crystal  case  method  remark  result
Zr-doped PbTiO3 perovskite (6 Zr replacing Ti per 8 f.u.)  single SQS, fully relaxed, space group Cc, pseudocubic a ≤ b ≤ c  DFT (PBEsol)  not checked against measurements  lattice parameter along the a axis 4.079 Å; lattice parameter b 4.079 Å; c lattice parameter 4.140 Å; volume per f.u. 68.88 Å3; average bond angle at the anions bridging octahedra 161.1 °; maximum deviation of the cell angles from 90° 0.4 °
HCl adsorbed on the Si-terminated CoSi2(111) surface pre-covered by 5.4 N nm⁻²  lateral cell area: 1.12 nm²  rev-vdW-DF2  the surface itself rearranges; the layer rearranges into a lower form than its reference; an adsorbed state may be short-lived; only a state on top of the layer, and a chemisorbed one may have been missed; may include a further rebuilding of the surface; the layer is metastable  q_ads (Bader) -0.08 e; work function change upon adsorption, ΔΦ 0.33 eV; highest unscaled harmonic adsorbate frequency ω_max 2511 cm^-1
diffusion of the pair of substitutional P and a vacancy on Si sites along the coincidence interface of tetragonal MoSi2(110) with Ti-terminated TiN(111)  matched at 4:9 surface cells, rotated by 0.1°, TiN strained by 0.9% and 0.6%  DFT (PBEsol)  the same calculation in r2SCAN missed its lab check; an idealized interface  migration energy along [-111] 2.09 eV; in-plane migration barrier perpendicular to [-111] 2.09 eV; lowest activation energy for migration along the boundary minus that in the bulk 1.26 eV; migration barrier in the easiest direction minus the bulk's, plus the segregation energy -0.13 eV
cubic boron arsenide  platinum interstitial  DFT (r2SCAN)  the spin is unsure; a lower state may be missing  unpaired-spin count for q = +2 0.0; unpaired-spin count for q = +1 1; unpaired-spin count for q = 0 0.0; on-site magnetic moment of Pt in the +1 charge state, integrated over the PAW sphere 0.11 Bohr magnetons
one Nb atom on a substrate-free GaSe single layer with an isolated Se vacancy in the uppermost Se plane  -  r2SCAN+rVV10  this method missed its lab check  E_bind at the most favourable binding site, free-atom reference, positive when bound 5.77 eV; energy at the top of the pass-through barrier, relative to the atom far from the sheet -2.10 eV; relative energy of the deepest site (zero: Nb atom in its bulk) 1.00 eV; energy change on moving one Nb atom from the bulk to the transition state for crossing the sheet 4.66 eV; energy at the most stable site relative to an adatom on the pristine sheet -4.46 eV; energy at the top of the pass-through path measured from the adatom state on the pristine monolayer -0.79 eV
In-Ga-Zn oxide (amorphous, 4:1:1 metal atomic ratio)  In atom (bonded to 5 O; 3.39 Å from the defect) at interstitial H (charge +1; as a hydroxyl; nearest metals Zn at 2.3 Å, Ga at 2.5 Å, In at 2.6 Å, In at 3.4 Å and In at 3.4 Å)  HSE06 on r2SCAN geometries  such values missed their lab check, which had only other elements; a learned potential made the glass; includes a lasting rearrangement of the glass  ¹¹⁵In nuclear quadrupole coupling constant (C_Q) 174 MHz
amorphous In-Ga oxide (In:Ga = 2:1)  O atom (bonded to 2 In and 1 Ga; to 3 In and 1 Ga without the defect; 2.90 Å from the defect) at an O vacancy (charge 0; the missing O was bonded to 2 In and 1 Ga; nearest metals In at 1.7 Å, In at 1.9 Å, Ga at 2.0 Å, In at 3.6 Å and In at 3.8 Å)  LAK on r2SCAN geometries  such values missed their lab check; a learned potential made the glass  ¹⁷O NMR quadrupolar coupling parameter C_Q 3.23 MHz
a-InGaZnO4 (low density, 5.24 g/cc)  O atom (neighbours Zn at 1.93 Å (which has 3 O), In at 2.11 Å (5 O), In at 2.14 Å (5 O); 3.42 Å from the defect) at an O vacancy (charge +2; the missing O was bonded to 2 Ga and 1 Zn; nearest metals Ga at 2.2 Å, Zn at 2.3 Å, Ga at 2.6 Å, Zn at 3.0 Å and Ga at 3.3 Å), smeared by 1 eV, energy axis anchored to the peak position measured for ZnO  r2SCAN with half a core hole  not checked against measurements; a learned potential made the glass; the structure isn't a minimum in HSE06; includes a lasting rearrangement of the glass  cross section at the 1st of 4 maxima in the O K-edge NEXAFS spectrum 0.87 Mb; O K-edge XAS intensity at the top of peak 2 of 4 (as a cross section) 0.69 Mb; maximum cross-section of the 3rd of 4 peaks in the O K-edge absorption spectrum 0.79 Mb; cross section at the 4th of 4 maxima in the O K-edge XANES 0.70 Mb
surface reaction TiI4* + SiCl3* → TiI3* + SiCl3I* on an Si-terminated (021) slab of C49-TiSi2 (axes a < c < b)  -  harmonic transition-state theory on r2SCAN+rVV10//rev-vdW-DF2  the same calculation in rev-vdW-DF2 missed its lab check on barriers; the surface itself rearranges; the barrier may be too low, as DFT didn't follow the whole path  log10(kf/s⁻¹) at 200 °C, per site at unit coverages -4.8; log10(kf/s⁻¹) at 300 °C, per site at unit coverages -1.7; log10(kf/s⁻¹) at 400 °C, per site at unit coverages 0.5; base-10 logarithm of the per-site reverse rate constant in s⁻¹ at 300 °C and unit coverages 6.5
monoclinic HfO2(001) on amorphous SiO2  Si atom (bonded to 4 O at 1.56 to 1.79 Å; 3.5 Å from the defect's centre; 2.9 Å into the amorphous SiO2 from the interface) at an O vacancy (charge +2; 3.4 Å into the amorphous SiO2 from the interface) in a stack  r2SCAN ΔSCF on HSE06 geometries  atoms' shifts narrowly missed their lab check; one small model of the interface; atoms move off their sites; the frozen core made Si's shifts 12% too large in test molecules  Si 2p binding energy shift relative to the average inside the defect-free amorphous SiO2 1.33 eV
dangling bond on an N atom bonded to three Ga, near SiO2/polar-GaN interfaces  0.9 Å into the GaN from interface 2, the N face, (000-1), of GaN against SiO2, total charge 0, reaction: N-H + H′2 → N-H′ + HH′  DFT (r2SCAN)  one path at one site in one model; only H's modes are counted; not checked against measurements  ΔZPE of the forward barrier for H 0.022 eV; ZPE correction to Ea,fwd with D in place of H 0.016 eV; change in reverse barrier height due to zero-point energy, H case 0.020 eV; zero-point energy correction to the reverse barrier for deuterium 0.014 eV; zero-point energy correction to the reaction energy, with hydrogen 0.002 eV; zero-point energy correction to the reaction energy, with deuterium 0.001 eV
wurtzite GaN co-doped with Be (4.17% of cation sites) and Ge (4.17% of cation sites)  fully relaxed, single Ga44Be2Ge2N48 SQS, single domain  hybrid DFT (HSE06)  not checked against measurements  piezoelectric stress coefficient e33 0.73 C m⁻²; piezoelectric stress coefficient e31 -0.39 C m⁻²; piezoelectric stress coefficient e15 -0.27 C m⁻²; piezoelectric modulus e31,f of a laterally clamped film -0.57 C m⁻²